Simulation summary

At the r²SCAN level, BeK2SiO4 (I-4, #82) shows an energy of formation of -2.66 eV per atom.
At the vdW-DF-cx level, PtPdLi2H2 (P4/mmm, #123) shows an energy of formation of -0.39 eV per atom.
According to r²SCAN+rVV10, NaCu3TiSe4 (P-43m) has an energy of formation of -0.77 eV per atom.
At the r²SCAN level, BaSb2Te2S2 (P-1, #2) shows an energy of formation of -0.85 eV per atom.